Computed values

When intermetallic BaPtPdIn2 [No. 129] is calculated with PET-MAD-S 1.6 (machine-learned potential) (remark: without LO-TO splitting), the maximum zone-center phonon frequency (no LO-TO splitting) is 162 cm^-1.

When ordered Ca3Si0.5Ge0.5O [No. 225] is calculated with HSE12s (remark: doubtful: the cell and its end members may not have kept one structure), the mixing enthalpy with respect to Pm-3m Ca3GeO and Pm-3m Ca3SiO is 0.089 meV/atom.

We ran DFT-r2SCAN on Si substituting for Ge (9-fold site) in Y5Ge6 [Cmmm] (1 in 18) and found that its near-Fermi-level density of states (DOS, window half-width ≈ 0.4 eV) is 0.414 states/eV per atom.

When Sb substituting for Sn in Fe6SnSi [P4/mmm] (1 in 4) is calculated with DFT-r2SCAN, the near-Fermi-level density of states (DOS, window half-width ≈ 0.4 eV) is 0.697 states/eV per atom, the DOS spin polarization near EF is -42.87 %, the M_tot per cell is 54.01 μ_B and the largest on-site spin moment is 2.726 μ_B.